Q: What does PET-OMat-S (machine-learned potential) give for the (10-10) wurtzite InN surface in #186 (15.5 Å film)?
A: The γ$_{surf}$ is 1.20 J m-2.

Q: What does GGA-PBEsol give for the (110) intermetallic WMo$_2$ surface in #139 (8.9 Å film)?
A: The γ$_{surf}$ is 3.27 J m-2.

Task: estimate the r²SCAN result for the (100) Y$_2$O$_2$Te surface in #139 (3.9 Å film) (remark: doubtful: it includes the strain energy of another functional's geometry).
Answer: γ$_{surf}$ 0.99 J m-2

Q: What does GGA-PBE give for the (110) CsCl-type RbBr surface in #221 (8.6 Å film) (remark: doubtful: it includes the strain energy of another functional's geometry)?
A: The γ$_{surf}$ is 0.13 J m-2.

Q: What does CHGNet 0.3.0+D3(BJ) (machine-learned potential) give for a (100) slab of scandium indium nitride (Sc$_2$InN$_3$) in #12 (9.6 Å film)?
A: The γ$_{surf}$ is 1.50 J m-2.

Q: What does SevenNet-0 (machine-learned potential) give for the (0001) intermetallic CrSn$_2$ surface in #181 (7.4 Å film)?
A: The γ$_{surf}$ is 0.38 J m-2.

Q: What does MACE-MPA-0 (machine-learned potential) give for the (100) surface of Fe3PtNi2 in C2/m (11.5 Å film)?
A: The γ$_{surf}$ is 2.31 J m-2.

Task: estimate the GGA-PBE result for the (110) surface of WMoSi4 in C2/m (6.0 Å film).
Answer: γ$_{surf}$ 2.21 J m-2

Q: What does r²SCAN give for the (11-20) layered LiTiO$_2$ surface (4.3 Å film)?
A: The γ$_{surf}$ is 1.71 J m-2.

Q: What does LAK give for a (100) slab of hafnium zirconium selenide (HfZrSe$_4$) in #119 (10.5 Å film) (remark: doubtful: it includes the strain energy of another functional's geometry)?
A: The γ$_{surf}$ is 0.17 J m-2.

Task: estimate the GGA-PBEsol result for the (100) orthorhombic CaTiO$_3$ surface (5.4 Å film).
Answer: γ$_{surf}$ 1.02 J m-2

Task: estimate the SevenNet-0 (machine-learned potential) result for the (11-20) rhombohedral Bi surface in #166 (9.2 Å film).
Answer: γ$_{surf}$ 0.20 J m-2
As measured, Bi (phase not stated) has a mean surface energy of 0.55 J/m² (523 K, approximate value).

Task: estimate the GGA-PBE result for the (010) Si$_2$N$_2$O surface in #36 (11.0 Å film) (remark: doubtful: it includes the strain energy of another functional's geometry).
Answer: γ$_{surf}$ 2.03 J m-2

Q: What does GGA-PBE give for the (11-20) Ti$_2$PBr surface in #187 (8.4 Å film)?
A: The γ$_{surf}$ is 1.11 J m-2.

Task: estimate the MACE-MPA-0 (machine-learned potential) result for a (11-20) slab of scandium gallium zinc oxide (ScGaZnO$_4$) in #160 (4.9 Å film).
Answer: γ$_{surf}$ 1.14 J m-2

Task: estimate the LDA result for the (0001) hexagonal GeO$_2$ surface (5.7 Å film) (remark: doubtful: it includes the strain energy of another functional's geometry).
Answer: γ$_{surf}$ 1.94 J m-2